DFT results

Ga on Al's site next to Hf on Al's site in wurtzite AlN (P63mc) (charge 0, spin 1/2, about C1 symmetry, nucleus: Al with 4 N at 1.87 to 1.90 Å, 5.33 Å from the atom with the most spin) was studied in r2SCAN on HSE06 geometries (remark: the isotropic part lacks core polarization), where its isotropic ²⁷Al hyperfine coupling a equals 27.6 MHz and its axial ²⁷Al hyperfine coupling b (A∥ = a + 2b) equals 1.28 MHz. Within HSE06, nickel incorporated on the aluminum sublattice in α-alumina (R-3c) (charge 0, spin 1/2, about C1 symmetry, nucleus: Al with 6 O at 1.84 to 1.98 Å, 3.49 Å from the atom with the most spin) (remark: the isotropic part lacks core polarization) is found to have an isotropic ²⁷Al hyperfine coupling a of 3.24 MHz and an axial ²⁷Al hyperfine coupling b (A∥ = a + 2b) of 0.78 MHz.